First-principles data

According to DFT (LDA), a (100) slab of GaMgPd (No. 62) (slab thickness = 8.7 Å) has an average DOS within approximately ±0.2 eV of the Fermi level of 0.444 states/eV per atom.
At the DFT (r2SCAN) level, the (10-10) surface of Mg4Pt2PdAu (R-3m) (6.5 Å film) shows an average DOS within approximately ±0.2 eV of the Fermi level of 0.306 states/eV per atom.
According to DFT-PBEsol, a (100) slab of Sn2SrZn2 (No. 11) (slab thickness = 14.0 Å) (remark: doubtful) has an average DOS within approximately ±0.2 eV of the Fermi level of 0.282 states/eV per atom.
According to HISS+SOC, Co2NiTe6 (P-31m) (remark: doubtful: the k-mesh, or the interpolation on it, may be too coarse) has an average DOS within approximately ±0.2 eV of the Fermi level of 0.279 states/eV per atom.
According to DFT (LDA), Mn (No. 194) has an average DOS within approximately ±0.2 eV of the Fermi level of 1.292 states/eV per atom.
According to BEEF-vdW, a (110) slab of Fe3Pd2Pt (No. 47) (slab thickness = 8.7 Å) has an average DOS within approximately ±0.2 eV of the Fermi level of 0.874 states/eV per atom, a degree of spin polarisation around EF of -71.13 % and a largest on-site spin moment of 3.066 μB.
At the DFT (r2SCAN) level, the (100) surface of Mg3Zn2 (Immm) (6.6 Å film) (remark: doubtful) shows an average DOS within approximately ±0.2 eV of the Fermi level of 0.419 states/eV per atom.
At the hybrid DFT (HSE06) level, a (110) slab of Pd2TaZn (No. 123) (slab thickness = 8.0 Å) shows an average DOS within approximately ±0.2 eV of the Fermi level of 0.451 states/eV per atom.